First-principles data

According to r2SCAN+rVV10, Ru replacing Ni at the coincidence-site interface joining the (110) face of NiAl to a graphene bilayer (substituting on the most open Ni site, one solute atom per 1.04 nm², matched at 9:20 surface cells, rotated by 30°, graphene strained by 0.8% and -1.2%) (remark: not checked against measurements; an idealized interface, with no sites tried inside the graphene) has a solute segregation energy, referenced to a substitutional site in bulk NiAl (negative values favour segregation) of 0.13 eV.
According to DFT-PBEsol, Ta substituting for Al at the coincidence interface of NiAl(110) with Ru(0001) (one solute atom per 0.93 nm², matched at 8:15 surface cells, rotated by 30°, Ru strained by -0.2% and -2.2%) (remark: not checked against measurements; an idealized interface, with no sites tried inside the Ru) has an E_seg,min (from a substitutional site in bulk NiAl, negative if bound) of -0.51 eV.
According to DFT-r2SCAN, Cl substituting for Al at the coincidence interface of NiAl(110) with N-terminated wurtzite AlN(000-1) (substituting on the most open Al site, one solute atom per 0.93 nm², matched at 8:11 surface cells, rotated by 12.4°, AlN strained by 3.7% and -2.7%) (remark: not checked against measurements; an idealized interface, with no sites tried inside the AlN) has a solute segregation energy, referenced to a substitutional site in bulk NiAl (negative values favour segregation) of -2.39 eV.
At the DFT-r2SCAN level, Ti substituting for Ni at the Σ7 (321)[-111] symmetric tilt grain boundary in CsCl-type NiAl (substituting for Ni 3.5 Å from the boundary plane, one solute atom per 0.92 nm²) (remark: not checked against measurements) shows a solute segregation energy, referenced to a substitutional site in bulk NiAl (negative values favour segregation) of -0.27 eV.